We ran r2SCAN+rVV10 on C9H14BrCl3 in No. 2 and found that its n(C 2p) per atom summed over filled states is 3.1, its n(H 1s) per atom summed over filled states is 0.7, its occupied H 1s band centre relative to the VBM is -4.16 eV, its n(Br 4p) per atom summed over filled states is 5.2, its occupied Br 4p band centre relative to the VBM is -0.70 eV and its n(Cl 3p) per atom summed over filled states is 5.1. When CaUO2(SeO3)2 in No. 2 is calculated with DFT-r2SCAN, the n(U 6d) per atom summed over filled states is 1.7, the occupied U 6d band centre relative to the VBM is -3.63 eV, the n(U 5f) per atom summed over filled states is 2.6, the occupied U 5f band centre relative to the VBM is -2.01 eV, the n(Se 4p) per atom summed over filled states is 2.1 and the occupied Se 4p band centre relative to the VBM is -4.65 eV. We ran r2SCAN+U on Na2BaCuV2O8 in No. 15 and found that its n(Ba 5p) per atom summed over filled states is 5.9, its occupied Ba 5p band centre relative to the VBM is -10.12 eV, its n(Cu 3d) per atom summed over filled states is 9.1, its occupied Cu 3d band centre relative to the VBM is -3.08 eV, its n(V 3d) per atom summed over filled states is 3.0 and its occupied V 3d band centre relative to the VBM is -2.97 eV. When K3BiO4 (potassium bismuth oxide) in No. 2 is calculated with DFT-r2SCAN, the n(K 3p) per atom summed over filled states is 6.0, the occupied K 3p band centre relative to the VBM is -11.89 eV, the n(Bi 6s) per atom summed over filled states is 1.0, the occupied Bi 6s band centre relative to the VBM is -8.01 eV, the n(Bi 6p) per atom summed over filled states is 1.2 and the occupied Bi 6p band centre relative to the VBM is -3.02 eV. We ran r2SCAN+rVV10 on VAsTe4 in C2/m and found that its n(Te 5s) per atom summed over filled states is 1.9, its normalized first moment of the occupied Te 5s projected density of states about EF is -10.93 eV, its n(Te 5p) per atom summed over filled states is 4.2 and its normalized first moment of the occupied Te 5p projected density of states about EF is -2.57 eV. We ran r2SCAN+U on ilmenite-type MnSnO3 and found that its n(O 2p) per atom summed over filled states is 5.1 and its occupied O 2p band centre relative to the VBM is -3.47 eV. When CaNi2GeN in No. 63 is calculated with DFT-r2SCAN, the n(N 2p) per atom summed over filled states is 4.5 and the normalized first moment of the occupied N 2p projected density of states about EF is -3.94 eV. We ran DFT-r2SCAN on GdRuIrSi2 (gadolinium ruthenium iridium silicide) in No. 119 and found that its n(Ir 5d) per atom summed over filled states is 8.1, its normalized first moment of the occupied Ir 5d projected density of states about EF is -3.56 eV, its n(Si 3p) per atom summed over filled states is 2.8 and its normalized first moment of the occupied Si 3p projected density of states about EF is -4.03 eV. We ran r2SCAN+rVV10 on C3H18N9O8Ta in Pc and found that its n(N 2p) per atom summed over filled states is 4.2, its occupied N 2p band centre relative to the VBM is -5.52 eV, its n(H 1s) per atom summed over filled states is 0.5 and its occupied H 1s band centre relative to the VBM is -7.97 eV. We ran r2SCAN+rVV10 on C11H9ClN2O4 in P-1 and found that its n(N 2p) per atom summed over filled states is 2.0, its occupied N 2p band centre relative to the VBM is -8.44 eV, its n(Cl 3p) per atom summed over filled states is 5.0 and its occupied Cl 3p band centre relative to the VBM is -4.02 eV. We ran r2SCAN+U on CeGd2TaO7 (cerium gadolinium tantalum oxide) in No. 63 and found that its n(Ce 5d) per atom summed over filled states is 1.1, its occupied Ce 5d band centre relative to the VBM is -4.84 eV, its n(Ce 4f) per atom summed over filled states is 1.2, its occupied Ce 4f band centre relative to the VBM is -0.38 eV, its n(Gd 5d) per atom summed over filled states is 1.1 and its occupied Gd 5d band centre relative to the VBM is -5.03 eV. We ran DFT-r2SCAN on Pd2Cu2Au5 in P-1 and found that its n(Pd 4d) per atom summed over filled states is 9.5, its normalized first moment of the occupied Pd 4d projected density of states about EF is -2.37 eV, its n(Cu 3d) per atom summed over filled states is 9.8, its normalized first moment of the occupied Cu 3d projected density of states about EF is -2.25 eV, its n(Au 5d) per atom summed over filled states is 9.7 and its normalized first moment of the occupied Au 5d projected density of states about EF is -4.43 eV. We ran DFT-r2SCAN on CaMg6Zr in P-6m2 and found that its n(Zr 4d) per atom summed over filled states is 4.0 and its normalized first moment of the occupied Zr 4d projected density of states about EF is -0.93 eV. We ran DFT-r2SCAN on K2NaCo(CN)6 in No. 14 and found that its n(N 2p) per atom summed over filled states is 3.7 and its occupied N 2p band centre relative to the VBM is -1.95 eV. When PbC2O4·2H2O in No. 62 is calculated with r2SCAN+rVV10, the n(C 2p) per atom summed over filled states is 1.9, the occupied C 2p band centre relative to the VBM is -6.89 eV, the n(O 2p) per atom summed over filled states is 4.8 and the occupied O 2p band centre relative to the VBM is -4.00 eV. When C26H34N4O10 in No. 2 is calculated with r2SCAN+rVV10, the n(C 2p) per atom summed over filled states is 2.7, the occupied C 2p band centre relative to the VBM is -4.83 eV, the n(H 1s) per atom summed over filled states is 0.6, the occupied H 1s band centre relative to the VBM is -6.48 eV, the n(O 2p) per atom summed over filled states is 4.9 and the occupied O 2p band centre relative to the VBM is -3.58 eV. When intermetallic Y3Ni4Sn4 in No. 71 is calculated with DFT-r2SCAN, the n(Sn 5p) per atom summed over filled states is 3.1 and the normalized first moment of the occupied Sn 5p projected density of states about EF is -2.88 eV. We ran r2SCAN+rVV10 on CsAlTe3 in P21/c and found that its n(Cs 5p) per atom summed over filled states is 6.0, its occupied Cs 5p band centre relative to the VBM is -8.66 eV, its n(Al 3p) per atom summed over filled states is 1.9, its n(Te 5s) per atom summed over filled states is 1.8, its occupied Te 5s band centre relative to the VBM is -10.73 eV and its n(Te 5p) per atom summed over filled states is 4.5. When intermetallic Y5Rh4Au in No. 123 is calculated with DFT-r2SCAN, the n(Y 4d) per atom summed over filled states is 2.0, the normalized first moment of the occupied Y 4d projected density of states about EF is -2.52 eV, the n(Rh 4d) per atom summed over filled states is 8.4, the normalized first moment of the occupied Rh 4d projected density of states about EF is -2.49 eV, the n(Au 5d) per atom summed over filled states is 9.6 and the normalized first moment of the occupied Au 5d projected density of states about EF is -5.02 eV. When Mn3Ti3Te2O16 in No. 8 is calculated with r2SCAN+U, the n(Mn 3d) per atom summed over filled states is 5.0, the occupied Mn 3d band centre relative to the VBM is -3.94 eV, the n(Ti 3d) per atom summed over filled states is 1.9, the occupied Ti 3d band centre relative to the VBM is -4.84 eV, the n(Te 5s) per atom summed over filled states is 0.7 and the occupied Te 5s band centre relative to the VBM is -11.26 eV. When Sr2LaPuO6 in P21/c is calculated with r2SCAN+U, the n(La 5d) per atom summed over filled states is 1.2, the occupied La 5d band centre relative to the VBM is -2.49 eV, the n(La 4f) per atom summed over filled states is 0.3, the occupied La 4f band centre relative to the VBM is -1.53 eV, the n(Pu 6d) per atom summed over filled states is 1.6 and the occupied Pu 6d band centre relative to the VBM is -2.92 eV. When TlCr2Se4 (thallium chromium selenide) in No. 10 is calculated with r2SCAN+rVV10, the n(Tl 6s) per atom summed over filled states is 1.8, the normalized first moment of the occupied Tl 6s projected density of states about EF is -4.76 eV, the n(Tl 6p) per atom summed over filled states is 1.0, the n(Cr 3d) per atom summed over filled states is 4.8, the normalized first moment of the occupied Cr 3d projected density of states about EF is -1.99 eV and the n(Se 4p) per atom summed over filled states is 4.5. When GaAsO4 in I41md is calculated with DFT-r2SCAN, the n(Ga 4s) per atom summed over filled states is 0.5, the occupied Ga 4s band centre relative to the VBM is -6.77 eV, the n(Ga 4p) per atom summed over filled states is 0.7, the occupied Ga 4p band centre relative to the VBM is -4.54 eV, the n(As 4s) per atom summed over filled states is 0.7 and the occupied As 4s band centre relative to the VBM is -10.22 eV. When CuSbSe in No. 198 is calculated with DFT-r2SCAN, the n(Cu 3d) per atom summed over filled states is 9.6, the normalized first moment of the occupied Cu 3d projected density of states about EF is -3.62 eV, the n(Sb 5s) per atom summed over filled states is 1.9, the normalized first moment of the occupied Sb 5s projected density of states about EF is -9.45 eV, the n(Sb 5p) per atom summed over filled states is 3.1 and the normalized first moment of the occupied Sb 5p projected density of states about EF is -3.73 eV.